* the reaction Ir(C2H4)2Cp(g) + 9 HCOOH(g) → Ir(s) + 18 CO(g) + 31/2 H2(g): r2SCAN+rVV10//rev-vdW-DF2 (remark: this method missed its lab check, putting depositions too far uphill) ΔE_el for the reaction 23.05 eV, thermodynamic driving force as ΔG of reaction at 200 °C, each gas at 1 bar 3.68 eV, thermodynamic driving force as ΔG of reaction at 300 °C, each gas at 1 bar 0.46 eV, thermodynamic driving force as ΔG of reaction at 400 °C, each gas at 1 bar -2.78 eV
* reaction MoOCl3(g) + Al(CH3)3(g) → Mo(s) + AlCl3(g) + CO(g) + 1/2 H2(g) + 2 CH4(g): RPBE//rev-vdW-DF2 (remark: this method missed its lab check, putting depositions too far uphill) ΔE_el for the reaction -1.63 eV, thermodynamic driving force as ΔG of reaction at 200 °C, each gas at 1 bar -2.86 eV, thermodynamic driving force as ΔG of reaction at 300 °C, each gas at 1 bar -3.09 eV, thermodynamic driving force as ΔG of reaction at 400 °C, each gas at 1 bar -3.31 eV
* the reaction Ru(cymene)(tmm)(g) + 28 H2O(g) → Ru(s) + 14 CO2(g) + 38 H2(g), cymene: p-cymene, tmm: trimethylenemethane: optB88-vdW//rev-vdW-DF2 (remark: this method missed its lab check, putting depositions too far uphill) ΔE_el for the reaction 11.89 eV, thermodynamic driving force as ΔG of reaction at 200 °C, each gas at 1 bar -6.62 eV, thermodynamic driving force as ΔG of reaction at 300 °C, each gas at 1 bar -9.07 eV, thermodynamic driving force as ΔG of reaction at 400 °C, each gas at 1 bar -11.63 eV
* reaction of RhH(PF3)4 vapor with 2 equiv of O2 gas yielding solid rhodium, 4 equiv of POF3 gas and 1/2 equiv of H2 gas: r2SCAN+rVV10//rev-vdW-DF2 (remark: this method missed its lab check, putting depositions too far uphill) ΔE_el for the reaction -9.73 eV, thermodynamic driving force as ΔG of reaction at 200 °C, each gas at 1 bar -10.49 eV, thermodynamic driving force as ΔG of reaction at 300 °C, each gas at 1 bar -10.64 eV, thermodynamic driving force as ΔG of reaction at 400 °C, each gas at 1 bar -10.78 eV
* reaction Mo(CO)6(gas) + 2 SiH3CH3(gas) ⟶ MoSi2(solid) + 6 CO(gas) + 2 H2(gas) + 2 CH4(gas): RPBE//rev-vdW-DF2 (remark: this method missed its lab check, putting depositions too far uphill) ΔE_el for the reaction 2.50 eV, thermodynamic driving force as ΔG of reaction at 200 °C, each gas at 1 bar -2.05 eV, thermodynamic driving force as ΔG of reaction at 300 °C, each gas at 1 bar -2.94 eV, thermodynamic driving force as ΔG of reaction at 400 °C, each gas at 1 bar -3.81 eV